Simulation summary

Formula & Space group & Case & Method & Remark & Result \\
\hline
HF/H3PO4-induced Si–O scission in Si(OSiH3)3-OH (a cluster mimicking SiO2) in aqueous medium & - & 1 M pre-complexed etchant, +3 explicit H2O, associative route & PBE0-D3(BJ)/SMD//B3LYP-D4 & this method missed its lab check & largest free energy barrier at 25 °C measured from the reactants or any preceding minimum 58.7 kJ/mol; log10 of the Eyring rate constant per bond (s⁻¹) at 25 °C and 1 M preassociated etchant 2.5 \\
the gas-phase reaction Al(CH3CH(CH2)CH3)2(Me-amd) → Al(CH3CH(CH2)CH3)(Me-amd)(CH3) + CH3CHCH2 & - & Me-amd: N,N'-dimethylacetamidinate & r2SCAN+rVV10//PBE0-D3(BJ) & the same calculation in ωB97M-V missed its lab check & reaction enthalpy ΔrH at T = 298 K 81.6 kJ/mol \\
amorphous HfO2 on amorphous Al2O3 & - & Hf atom (bonded to 5 O at 2.02 to 2.34 Å and 1 Hf at 3.43 Å; 1.9 Å from the defect's centre; 2.2 Å into the amorphous HfO2 from the interface) at an O vacancy (charge 0; 3.1 Å into the amorphous HfO2 from the interface) in a stack & HSE06 ΔSCF & atoms' shifts narrowly missed their lab check; one small model of the interface; the frozen core made Hf's shifts 21% too large in test molecules & Hf 4f BE shift (reference: mean peak position inside the amorphous HfO2, defect absent) -0.07 eV \\
amorphous mixed oxide of indium, gallium and zinc in the atomic proportions 2:2:1 & - & O atom (bonded to 1 In, 1 Ga and 1 Zn; to 2 In, 1 Ga and 1 Zn without the defect; 3.72 Å from the defect) at interstitial H (charge -1; as a hydroxyl; nearest metals Zn at 2.5 Å, Ga at 2.5 Å, In at 2.7 Å, Ga at 2.8 Å and Ga at 2.8 Å) & HSE06 on r2SCAN geometries & such values missed their lab check; a learned potential made the glass; metals trap two of the electrons, and in HSE06 such forms are almost never as stable as charge +1 & ¹⁷O quadrupolar coupling constant C_Q 5.41 MHz \\
Cl substituting for Al at the coincidence interface of NiAl(110) with bcc Ta(110) & - & 1 solute per 0.70 nm², 2:3 surface unit cell match, twist angle 0°, Ta strain 0.1% and 0.1% & RPBE & the same calculation in r2SCAN missed its lab check; an idealized interface, with no sites tried inside the Ta; the conductor would break within itself first & Rice-Wang strengthening energy per solute atom (positive = strengthening, negative = embrittling), solute remaining on the Ta surface -3.23 eV \\
CO2* dissociation to CO* + O* on O/Ru(0001) with an initial coverage of 9.8 O atoms/nm² & - & slab area 1.02 × 10⁻¹⁴ cm² per cell & RPBE//rev-vdW-DF2 & not checked against measurements & reaction energy relative to isolated adsorbed species, without coadsorbate interactions 0.15 eV \\
indium gallium oxide (amorphous, 1 In per 1 Ga) & - & Ga atom (bonded to 4 O; to 5 O without the defect; 3.52 Å from the defect) at an O vacancy holding one H (charge -1; as H on metal; the missing O was bonded to 2 In and 1 Ga; nearest metals Ga at 1.7 Å, In at 2.3 Å, In at 2.4 Å, Ga at 3.1 Å and In at 3.2 Å) & HSE06 on r2SCAN geometries & such values missed their lab check; a learned potential made the glass; metals trap two of the electrons, and in HSE06 such forms are almost never as stable as charge +1 & quadrupole interaction constant C_Q of the ⁷¹Ga nucleus -19.7 MHz \\
amorphous InGaZnO4 & - & Ga atom (bonded to 4 O; 2.76 Å from the defect) at an O vacancy holding one H (charge -1; as H on metal; the missing O was bonded to 1 In, 2 Ga and 1 Zn; nearest metals Zn at 1.8 Å, Ga at 2.2 Å, Ga at 2.4 Å, In at 2.5 Å and Ga at 2.9 Å) & LAK on r2SCAN geometries & such values missed their lab check; a learned potential made the glass; it may ionize in a larger cell; metals trap two of the electrons, and in HSE06 such forms are almost never as stable as charge +1; includes a lasting rearrangement of the glass & quadrupole interaction constant C_Q of the ⁷¹Ga nucleus 14.2 MHz \\
C–F bond scission of adsorbed CF to C* and F* on Mo(110) & - & - & rev-vdW-DF2 & - & C–F distance in the transition state, breaking bond 1.71 Å; ν_imag of the transition state (magnitude, slab frozen) 288 cm^-1; Bader charge on the adsorbate in the transition state (net) -1.38 e; zero-point energy correction to the forward activation energy -0.04 eV \\
carborundum (SiC) & No. 186 & one Bi atom replacing one Si atom at the (0001)-plane stacking fault SF(4,1), 4H, Zhdanov sequence towards the Si face, q = +1 & PBEsol on rescaled r2SCAN geometries (VASP) & not checked against measurements; uncertain by about 0.005 eV from the potential step across the fault & segregation energy (on the site nearest the fault plane, negative if bound, from the bulk's hexagonal site, from the side of the polar fault on which the guest's energy is lower) 0.134 eV; segregation energy (on the lowest site near the fault, negative if bound, from the bulk's hexagonal site, from the side of the polar fault on which the guest's energy is lower) 0.063 eV \\
α-cristobalite SiO2(101) with 4.9 single silanols per nm² & - & reaction Hf-O-H* + HfCl4 → Hf-O-HfCl3* + HCl (next cycle's ligand exchange; following O-H* + HfCl4 → O-HfCl3* + HCl and then O-HfCl3* + H2O → O-HfCl2(OH)* + HCl and then O-HfCl2(OH)* + H2O → O-HfCl(OH)2* + HCl and then O-HfCl(OH)2* + H2O → O-Hf(OH)3* + HCl; the grafted Hf is bonded to one O and one OH of the surface), 1.63 nm² cell & r2SCAN+rVV10 & - & Bader charge on the reacting O atom in the transition state -1.30 e; Bader charge on the reacting H atom in the transition state 0.40 e; Bader charge on the reacting Hf atom in the transition state 2.54 e; Bader charge on the reacting Cl atom in the transition state -0.39 e \\
the gas-phase dissociative electron attachment e⁻ + Si(SiH3)Cl2 → SiCl2⁻ + SiH3 & - & - & B2GP-PLYP-D3(BJ)//ωB97X-D3(BJ) & not checked against measurements & thermodynamic threshold energy at 0 K 0.41 eV \\
aqueous reaction of H3PO4 with B(OH)2-OSi(OH)3 (a model cluster for borosilicate glass) that breaks the B–O bond & - & 2 added explicit waters, c(etchant) = 1 mol/L, associative path instead of the lowest path located & ωB97M-V/C-PCM//B3LYP-D4 & this method missed its lab check & largest free energy barrier at 25 °C measured from the reactants or any preceding minimum 58.6 kJ/mol \\
Cu atom inserted into amorphous As2Se3 & - & charge state +1, averaged over cells & PBEsol on r2SCAN geometries & the same calculation in r2SCAN missed its lab check; a learned potential made the glass; the guest binds to a flaw of the glass in some cells & Em (10 Å, from lowest-energy site) 0.83 eV \\
neutral Si atom interacting with a second neutral Si atom in vacuum & - & for the lowest-energy unrestricted determinant found & scalar-relativistic ωB97M-V & unlike r2SCAN's & net number of unpaired electrons at 0.125 Å 2 \\
lone Ir adatom on 1.5% biaxially compressed Cu(110) & - & - & r2SCAN+rVV10 & this method missed its lab check on metal adatoms; one such structure, met by chance & adsorption energy relative to the gas-phase atom after incorporation into or restructuring of the surface -6.196 eV \\